r2SCAN ΔSCF on r2SCAN+rVV10 geometries predicts that a Cl atom (in ClF; bonded to F, and to O of the surface) of reacted ClF3 (split into ClFO (with O from the slab, with no bond to the surface) and 2 × F (on Si)) on dehydrated amorphous SiO2 surface exposing strained silicon atoms and bearing 1.4 free OH groups per square nanometer (coverage = 0.69/nm2) (remark: its lab check passed, but had no case like this; one small patch, and a learned potential made the glass; the surface is metastable, as it has a lower form; other products may be lower; less sure, as electrons probably drifted into a level that the hole pulls down) has a Cl 2p3/2 core-electron binding energy (CEBE) from the adsorbate-free substrate's vacuum level on a scale anchored to one measured line of 211.05 eV.